r2SCAN predicts that rhombohedral gadolinium nickelate in R-3c, No. 167 has an avg. spin mag. moment per Gd (own + induced) of 7.99 Bohr magnetons.
r2SCAN gives tetragonal GaCrIrO<sub>6</sub> in P4<sub>2</sub>nm, No. 102 an avg. spin mag. moment per Cr (own + induced) of 2.23 Bohr magnetons and an avg. spin mag. moment per Ir (own + induced) of 0.67 Bohr magnetons.
r2SCAN gives tetragonal Ni<sub>2</sub>PtCu<sub>5</sub> in I4/mmm, No. 139 an avg. spin mag. moment per Ni (own + induced) of 0.25 Bohr magnetons.
r2SCAN gives low-temperature 4H-strontium manganite an avg. spin mag. moment per Mn (own + induced) of 2.86 Bohr magnetons.
r2SCAN gives tetragonal Cu<sub>2</sub>FeGeS<sub>4</sub> in I-42m, No. 121 an avg. spin mag. moment per Fe (own + induced) of 4 Bohr magnetons.
r2SCAN+U predicts that monoclinic NaNi(SO<sub>4</sub>)F in C2/c, No. 15 has an avg. spin mag. moment per Ni (own + induced) of 2 Bohr magnetons.
r2SCAN predicts that monoclinic Bi<sub>2</sub>CoO<sub>5</sub> in C2/c, No. 15 has an avg. spin mag. moment per Co (own + induced) of 3.86 Bohr magnetons.
r2SCAN+U predicts that FeScIn2O6 in R3 has an avg. spin mag. moment per Fe (own + induced) of 5 Bohr magnetons.
r2SCAN predicts that orthorhombic ZrMnSb in Pnma, No. 62 has an avg. spin mag. moment per Mn (own + induced) of 3.24 Bohr magnetons.
r2SCAN+rVV10 gives triclinic C<sub>10</sub>H<sub>14</sub>F<sub>6</sub>N<sub>2</sub>O<sub>4</sub>V<sub>2</sub> in P-1, No. 2 an avg. spin mag. moment per V (own + induced) of 1 Bohr magnetons.
r2SCAN predicts that BaSr2IrO6 in P21/c has an avg. spin mag. moment per Ir (own + induced) of 3 Bohr magnetons.
r2SCAN predicts that triclinic Li<sub>4</sub>RhO<sub>4</sub> in P-1, No. 2 has an avg. spin mag. moment per Rh (own + induced) of 1 Bohr magnetons.
r2SCAN predicts that Sr2FeSnO6 in Fm-3m has an avg. spin mag. moment per Fe (own + induced) of 3.98 Bohr magnetons.
r2SCAN+U+rVV10 predicts that monoclinic KMoCl<sub>6</sub> in C2/c, No. 15 has an avg. spin mag. moment per Mo (own + induced) of 1 Bohr magnetons.
r2SCAN predicts that monoclinic Ca<sub>2</sub>CoNbO<sub>6</sub> in P2<sub>1</sub>/m, No. 11 has an avg. spin mag. moment per Co (own + induced) of 3.75 Bohr magnetons.
r2SCAN+rVV10 gives triclinic C<sub>24</sub>H<sub>34</sub>CoN<sub>2</sub>O<sub>10</sub> in P-1, No. 2 an avg. spin mag. moment per Co (own + induced) of 3 Bohr magnetons.
r2SCAN gives C14 VBe2 in P63/mmc (remark: With all its spins parallel, the crystal lies 0.43 meV per spin above this order in r2SCAN, which is far less than in the model. So its spins don't follow the model, and none of these values can be relied on) an avg. spin mag. moment per V (own + induced) of 0.81 Bohr magnetons.
r2SCAN predicts that monoclinic AgTiTeO<sub>6</sub> in C2/c, No. 15 has an avg. spin mag. moment per Ag (own + induced) of 1 Bohr magnetons.
r2SCAN gives tetragonal YFeGa<sub>5</sub> in P4/mmm, No. 123 an avg. spin mag. moment per Fe (own + induced) of 1.64 Bohr magnetons.
r2SCAN+U gives FeW(PO4)2 in P21/m an avg. spin mag. moment per Fe (own + induced) of 4 Bohr magnetons and an avg. spin mag. moment per W (own + induced) of 2 Bohr magnetons.
r2SCAN+U gives tetragonal Fr<sub>2</sub>KMn<sub>2</sub>F<sub>7</sub> in I4/mmm, No. 139 an avg. spin mag. moment per Mn (own + induced) of 5 Bohr magnetons.
r2SCAN predicts that tetragonal Ba<sub>2</sub>IrO<sub>4</sub> in I4<sub>1</sub>/acd, No. 142 has an avg. spin mag. moment per Ir (own + induced) of 0.93 Bohr magnetons.
r2SCAN+rVV10 predicts that FeAt2 in Ibam has an avg. spin mag. moment per Fe (own + induced) of 4 Bohr magnetons.
r2SCAN predicts that monoclinic YFeGa in C2/m, No. 12 has an avg. spin mag. moment per Fe (own + induced) of 1.79 Bohr magnetons.